Within DFT-PBEsol, BaCaMnO<sub>4</sub> [#42] (remark: doubtful: it relaxed to a cell whose proportions differ from the given one's by over 8%) is found to have a direction-averaged hole mass m<sub>h</sub> (harmonic mean) of 1.641 m_e and a highest spin magnetic moment among all atomic sites of 2.537 μB.
As<sub>2</sub>S<sub>3</sub> [#62] was studied in LDA (VWN) (remark: doubtful), where its direction-averaged hole mass m<sub>h</sub> (harmonic mean) equals 0.787 m_e.
Hf2SnS5Se [P3m1] (-1.5% biaxial strain in the (0001) plane) was studied in rev-vdW-DF2 (remark: doubtful: the gap is so narrow that the bands may be inverted), where its direction-averaged hole mass m<sub>h</sub> (harmonic mean) equals 0.295 m_e.
Within DFT-r2SCAN, GaAl5B2N8 [P3m1] is found to have a direction-averaged hole mass m<sub>h</sub> (harmonic mean) of 0.811 m_e.